zero-bias (short-circuit) capacitor with Pt(110) contacts on both faces of a P42/nmc ZrO2(100) layer, film of 8 cation layers held to the polar phase's cell, pseudocubic indexing, 4-fold axis in-plane and aligned with the polar phase's long axis, face-centred cubic Pt in-plane strained to the film, abrupt, single domain
functional: HSE06 band edges on the r2SCAN+rVV10 line-up
remark: this method missed its lab check; the electrode is strained by up to 5.3%; an electrode reconstructed
average electron Schottky barrier of the top and bottom interfaces: 2.34 eV
hole Schottky barrier φ_p (top and bottom interface average): 3.37 eV

wurtzite-structured Al0.86Sc0.14N(0001) thin film with tungsten-terminated WN(0001) top and bottom electrodes shorted together, thickness 8 cation layers, zigzag-chain ordering of the minority cation, WN in the NiAs structure strained to the film's in-plane lattice, single domain, abrupt interfaces
functional: LDA on r2SCAN+rVV10 geometries
remark: the same calculation in HSE06 missed its lab check
electron Schottky barrier height with polarization pointing away from the interface: 1.06 eV
φ_Bn at the interface where P points from the film into the electrode: 1.75 eV
p-type SBH (polarization away from the interface): 2.31 eV
φ_Bp at the interface where P points from the film into the electrode: 1.61 eV

a shorted capacitor of polar (Pca21) Hf0.5Zr0.5O2 (001) between O-ended RuO2(100) electrodes, 8 cation planes thick, ordered alloy, rutile RuO2 strained to fit the film, abrupt single-domain model, polarization counted from cubic fluorite, with 1/2 N added for each outermost cation at its top interface, polarized away from the top interface
functional: LDA on r2SCAN+rVV10 geometries
remark: the same calculation in HSE06 missed its lab check; sensitive to spin
electron Schottky barrier height with polarization pointing away from the interface: 2.89 eV
φ_Bn at the interface where P points from the film into the electrode: 1.66 eV
p-type SBH (polarization away from the interface): 1.08 eV
φ_Bp at the interface where P points from the film into the electrode: 2.30 eV

(001)-oriented polar orthorhombic Hf0.5Zr0.5O2 (space group Pca2_1) between short-circuited titanium-terminated TiN(111) electrodes, monodomain ordered-alloy film 8 cation layers thick, rock-salt TiN strained into registry with it, atomically sharp interfaces, cubic fluorite taken as zero polarization, O added to the top interface at 1/6 per outermost cation, P_up state (toward the top electrode)
functional: RPBE on r2SCAN+rVV10 geometries
remark: the same calculation in HSE06 missed its lab check; sensitive to spin
electron Schottky barrier height with polarization pointing away from the interface: 0.84 eV
φ_Bn at the interface where P points from the film into the electrode: 0.65 eV

(001)-oriented polar orthorhombic HfO2 (space group Pca2_1) between short-circuited titanium-terminated TiN(111) electrodes, 8 cation planes thick, rock-salt TiN strained to fit the film, abrupt single-domain model, polarization counted from cubic fluorite, with 1/2 O removed for each outermost cation at its top interface, polarized toward the top interface
functional: r2SCAN+rVV10
remark: the same calculation in HSE06 missed its lab check; electrons in the film probably pin an interface's barrier
electron Schottky barrier height with polarization pointing away from the interface: 1.01 eV
φ_Bn at the interface where P points from the film into the electrode: 0.35 eV
p-type SBH (polarization away from the interface): 3.92 eV
φ_Bp at the interface where P points from the film into the electrode: 4.58 eV

a shorted capacitor of wurtzite AlN (0001) between Ti-ended TiN(111) electrodes, 8 cation planes thick, rock-salt TiN strained to fit the film, abrupt single-domain model, with 1 N added for each outermost cation at its top interface, polarized away from the top interface
functional: PBEsol on r2SCAN+rVV10 geometries
remark: the same calculation in HSE06 missed its lab check; an electrode reconstructed
electron Schottky barrier height with polarization pointing away from the interface: 3.35 eV
φ_Bn at the interface where P points from the film into the electrode: 2.23 eV
p-type SBH (polarization away from the interface): 0.83 eV
φ_Bp at the interface where P points from the film into the electrode: 1.96 eV

shorted FeCAP made of (111)-oriented Pca21 Hf0.5Zr0.5O2 and Ru(0001) electrodes, 6 cation planes thick, ordered alloy, hcp Ru strained to fit the film, abrupt single-domain model, polarization counted from cubic fluorite, with Mg in place of all the outermost cations and 1 O removed for each outermost cation at its top interface, polarized away from the top interface
functional: HSE06 band edges on the r2SCAN+rVV10 line-up
remark: this method missed its lab check
electron Schottky barrier height with polarization pointing away from the interface: 3.29 eV
φ_Bn at the interface where P points from the film into the electrode: 2.39 eV
p-type SBH (polarization away from the interface): 2.43 eV
φ_Bp at the interface where P points from the film into the electrode: 3.34 eV

zero-bias (short-circuit) capacitor with Ni(001) contacts on both faces of a P42/nmc Hf0.5Zr0.5O2(100) layer, 8 cation planes thick, ordered alloy, clamped to the polar phase's lattice, pseudocubic indices, fourfold axis in the plane along the polar phase's long axis, fcc Ni strained to fit the film, abrupt single-domain model
functional: PBEsol on r2SCAN+rVV10 geometries
remark: the same calculation in HSE06 missed its lab check
average electron Schottky barrier of the top and bottom interfaces: 1.05 eV
hole Schottky barrier φ_p (top and bottom interface average): 3.21 eV

a shorted capacitor of polar (Pca21) ZrO2 (001) between Zr-ended ZrN(111) electrodes, 8 cation planes thick, rock-salt ZrN strained to fit the film, abrupt single-domain model, polarization counted from cubic fluorite
functional: spin-polarized r2SCAN+rVV10 on geometries relaxed without spin
remark: the same calculation in HSE06 missed its lab check; the electrode is strained by up to 6.2%; a band edge is near the Fermi level in r2SCAN+rVV10, so carriers may spill into the film; electrons in the film probably pin an interface's barrier
electron Schottky barrier height with polarization pointing away from the interface: 0.77 eV
φ_Bn at the interface where P points from the film into the electrode: 0.18 eV

shorted metal/ferroelectric/metal capacitor with a tetragonal PbTiO3 (001) film (space group P4mm) between a SrO-ended SrRuO3(001) bottom contact and an Au(001) top contact, 17-cation-plane film with TiO2 terminations, cubic-perovskite SrRuO3 and fcc Au matched to the film in-plane lattice, sharp interfaces, single domain, P pointing toward the bottom interface
functional: TASK on r2SCAN+rVV10 geometries
remark: the same calculation in HSE06 missed its lab check; the top electrode is strained by up to 5.7%; sensitive to the k-mesh; carriers spilled into the film in r2SCAN+rVV10, so barriers and fields reflect a pinned band edge, not the interface
electron Schottky barrier height with polarization pointing away from the interface: 1.14 eV
φ_Bn at the interface where P points from the film into the electrode: -0.35 eV
p-type SBH (polarization away from the interface): 1.33 eV
φ_Bp at the interface where P points from the film into the electrode: 2.82 eV

short-circuited TiN(111)/Al0.86B0.14N(0001)/TiN(111) capacitor with a wurtzite film and N-terminated electrodes, monodomain film with 8 cation planes, chemically ordered with the minority cation in zigzag chains, lattice mismatch taken up by straining the rocksalt TiN
functional: RPBE on r2SCAN+rVV10 geometries
remark: the same calculation in HSE06 missed its lab check; an electrode reconstructed; an interface reacted
electron Schottky barrier height with polarization pointing away from the interface: 3.25 eV
φ_Bn at the interface where P points from the film into the electrode: 3.19 eV
p-type SBH (polarization away from the interface): 1.31 eV
φ_Bp at the interface where P points from the film into the electrode: 1.36 eV

shorted capacitor of wurtzite Al0.67Sc0.33N (0001) on Pt(111) and under Hf-ended HfN(111), 8 cation planes thick, ordered alloy with zigzag chains of the rarer cation, fcc Pt and rock-salt HfN strained to fit the film, abrupt single-domain model, polarized away from the top interface
functional: r2SCAN+rVV10
remark: the same calculation in HSE06 missed its lab check
electron Schottky barrier height with polarization pointing away from the interface: 0.90 eV
φ_Bn at the interface where P points from the film into the electrode: 2.25 eV
p-type SBH (polarization away from the interface): 2.50 eV
φ_Bp at the interface where P points from the film into the electrode: 1.15 eV

metal-ferroelectric-metal stack of (001)-oriented P4mm BaTiO3 and Al(001) electrodes at zero bias, 17 cation planes thick, ending in BaO, fcc Al strained to fit the film, started as one domain, polarity named as it started
functional: spin-polarized r2SCAN+rVV10 on geometries relaxed without spin
remark: the same calculation in HSE06 missed its lab check; the film split into two opposed domains, so its polarization and field are only means; an electrode reconstructed; sensitive to spin; carriers spilled into the film in r2SCAN+rVV10, so barriers and fields reflect a pinned band edge, not the interface; rough, as the potential in the film isn't linear
electron Schottky barrier height with polarization pointing away from the interface: -0.40 eV
φ_Bn at the interface where P points from the film into the electrode: -0.34 eV
p-type SBH (polarization away from the interface): 2.58 eV
φ_Bp at the interface where P points from the film into the electrode: 2.52 eV

short-circuited HfN(111)/Al0.75Y0.25N(0001)/HfN(111) capacitor with a wurtzite film and N-terminated electrodes, 8 cation layers thick, ordered alloy with minority cations in zigzag chains, rock-salt HfN strained to match the film, abrupt interfaces, single domain
functional: HSE06 band edges on the r2SCAN+rVV10 line-up
remark: this method missed its lab check; an electrode reconstructed
electron Schottky barrier height with polarization pointing away from the interface: 2.54 eV
φ_Bn at the interface where P points from the film into the electrode: 1.74 eV
p-type SBH (polarization away from the interface): 1.54 eV
φ_Bp at the interface where P points from the film into the electrode: 2.34 eV

short-circuited Pt(111)/Hf0.5Zr0.5O2(111)/Pt(111) capacitor with the film in the ferroelectric Pca2_1 phase, 6 cation planes thick, ordered alloy, fcc Pt strained to fit the film, abrupt single-domain model, polarization counted from cubic fluorite, with Y in place of all the outermost cations and 1/2 O removed for each outermost cation at its top interface, polarized away from the top interface
functional: HSE06 band edges on the r2SCAN+rVV10 line-up
remark: this method missed its lab check
electron Schottky barrier height with polarization pointing away from the interface: 3.80 eV
φ_Bn at the interface where P points from the film into the electrode: 2.84 eV
p-type SBH (polarization away from the interface): 1.93 eV
φ_Bp at the interface where P points from the film into the electrode: 2.88 eV

a shorted capacitor of tetragonal (P4mm) PbZr0.5Ti0.5O3 (001) between Co-ended CoAl(001) electrodes, 16 cation planes thick, ending in (Zr,Ti)O2 below and PbO above, ordered alloy, CsCl-type CoAl strained to fit the film, abrupt single-domain model, polarized toward the top interface
functional: LDA on r2SCAN+rVV10 geometries
remark: the same calculation in HSE06 missed its lab check; sensitive to spin; a band edge may be pinned at the Fermi level
electron Schottky barrier height with polarization pointing away from the interface: 1.09 eV
φ_Bn at the interface where P points from the film into the electrode: 0.26 eV
p-type SBH (polarization away from the interface): 1.26 eV
φ_Bp at the interface where P points from the film into the electrode: 2.09 eV